Simulation summary

With HSE06, we obtain for Pd on the Ga site (Pd_Ga) in GaAs (charge -1, spin 1, about C3v symmetry, nucleus: As with 3 Ga at 2.41 Å and 1 Pd at 2.46 Å, 2.46 Å from the atom with the most spin) (remark: the ground state is unsure; sensitive to the k-mesh; rough, as it's sensitive to the k-mesh; the isotropic part lacks core polarization; in a test radical the isotropic part was over 25% off the all-electron value) an isotropic ⁷⁵As hyperfine coupling a of -22.3 MHz and an axial ⁷⁵As hyperfine coupling b (A∥ = a + 2b) of -2.58 MHz.